As₂FeTi (P3̄m1) | r²SCAN | formation enthalpy: -0.57 eV atom⁻¹
ZnGeF4 (P21/c) | r²SCAN | formation enthalpy: -2.38 eV atom⁻¹
I₂OW (Pmmn) | r2SCAN+rVV10 | formation enthalpy: -0.87 eV atom⁻¹
As₄Ca₃Ga₃ (P2/m) | r²SCAN | formation enthalpy: -0.93 eV atom⁻¹
Al2SiO5 (C2/c) | r²SCAN | formation enthalpy: -3.12 eV atom⁻¹ [expt.: Al2SiO5 (sillimanite, Pnma): formation enthalpy -2587.8 kJ/mol (298 K, adjusted within uncertainties for consistency among polymorphs, calorimetry and phase equilibria)]
In2Ga3N5 (C2) | r²SCAN | formation enthalpy: -0.39 eV atom⁻¹
B₆Co₁₂GeNi₁₀ (Fm3̄m) | r²SCAN | formation enthalpy: -0.09 eV atom⁻¹
Fe₂LaSi₂ (I4/mmm) | GGA-PBEsol | formation enthalpy: -0.66 eV atom⁻¹
Pt₂ScZn (Fm3̄m) | r²SCAN | formation enthalpy: -0.99 eV atom⁻¹
RuSb₄Y₃ (P3̄m1) | r2SCAN+rVV10 | formation enthalpy: -1.02 eV atom⁻¹
Sc2Ge2SeF13 (P-1) | r2SCAN+rVV10 | formation enthalpy: -3.16 eV atom⁻¹
Mg3Mn2O5 (R-3m) | r2SCAN+U | formation enthalpy: -2.60 eV atom⁻¹
Co3S4 (Fd-3m) | r²SCAN | formation enthalpy: -0.54 eV atom⁻¹ [expt.: formation enthalpy -347.5 kJ/mol (linnaeite, 298 K)]
O₃TaTi (P6̄2m) | r2SCAN+U | formation enthalpy: -2.70 eV atom⁻¹
La₃O₆Sc (R3̄) | r²SCAN | formation enthalpy: -3.71 eV atom⁻¹
BaSr2Tc3O9 (Imma) | HSE | formation enthalpy: -2.27 eV atom⁻¹